HISS gives a vacancy–sulfur defect pair (V_Ga–S_O) in beta-Ga2O3 [C2/m] (with the Ga site 4-coordinated by O (⟨d⟩ = 1.84 Å) and the O site 3-coordinated by Ga (⟨d⟩ = 1.91 Å), net spin moment 0 μ_B at q = -1, 1 μ_B at q = -2, q = -1 metastable) (remark: the same atoms are lower as another defect; a lower electronic state was found; one charge is never the lowest (negative U); one vibration describes it poorly; the host also self-traps holes; such barriers missed their lab check, and real ones can be far lower) a hole capture barrier E_b (classical, CCD, initial charge state q = -2) of 0.23 eV. DD-r2SCAN predicts that C on O's site next to interstitial H in HfZrO4 [Pc] (on the O site with 2 Hf + 1 Zr neighbours at a mean 2.11 Å, net spin 1 μB at charge 0 and 0 μB at charge -1, in a metastable form at charge -1) (remark: one charge is never the lowest (negative U); the host also self-traps holes; from an extrapolated curve; such barriers missed their lab check, and real ones can be far lower) has a hole capture barrier E_b (classical, CCD, initial charge state q = -1) of 1.34 eV. r2SCAN meta-GGA gives a hydrogen–tin defect pair (H_i–Sn_Si) in α-quartz SiO2 [P3_221] (overall spin moment 1 μB when the defect charge is 0, 0 μB when it is -1) (remark: it has rearranged away from the named sites; the carrier changes its orbital on the way; such barriers missed their lab check, and real ones can be far lower) a classical electron-capture energy barrier from the crossing of the configuration-coordinate curves, initial charge 0 of 0.83 eV, a Marcus electron-capture barrier, q = 0 of 0.34 eV and a hole capture barrier from Marcus theory (initial charge state -1) of 0.64 eV. HISS gives a vacancy–nitrogen defect pair (V_In–N_O) in bixbyite In2O3 (In site with 6 O ligands, mean bond length 2.19 Å, net spin moment 1 μB when the charge is +3 and 0 μB when it is +2) (remark: it has rearranged away from the named sites; one charge is never the lowest (negative U); the same atoms are lower as another defect; such barriers missed their lab check, and real ones can be far lower) a classical electron-capture energy barrier from the crossing of the configuration-coordinate curves, initial charge +3 of 0.46 eV and a Marcus electron-capture barrier, q = +3 of 0.48 eV. HISS predicts that a vacancy–barium defect pair (V_O–Ba_Hf) in baddeleyite-type HfO2 (O site with 3 Hf ligands, mean bond length 2.08 Å, net spin moment 1 μB when the charge is +1 and 0 μB when it is 0) (remark: one charge is never the lowest (negative U); the host also self-traps holes; such barriers missed their lab check, and real ones can be far lower) has a hole capture barrier E_b (classical, CCD, initial charge state q = 0) of 0.00 eV and a hole capture barrier from Marcus theory (initial charge state 0) of 0.01 eV. r2SCAN meta-GGA predicts that palladium replacing titanium in rutile TiO2 [P4_2/mnm] (overall spin moment 1 μB when the defect charge is -1, 2 μB when it is -2) (remark: a lower electronic state was found; depends on the cell's size; the host also self-traps holes; from an extrapolated curve; such barriers missed their lab check, and real ones can be far lower) has a hole capture barrier E_b (classical, CCD, initial charge state q = -2) of 0.09 eV. DD-r2SCAN predicts that selenium replacing oxygen in monoclinic ZrO2 (O site with 3 Zr ligands, mean bond length 2.09 Å, net spin moment 0 μB when the charge is 0 and 1 μB when it is -1) (remark: from an extrapolated curve; such barriers missed their lab check, and real ones can be far lower) has a classical electron-capture energy barrier from the crossing of the configuration-coordinate curves, initial charge 0 of 0.01 eV and a Marcus electron-capture barrier, q = 0 of 0.02 eV.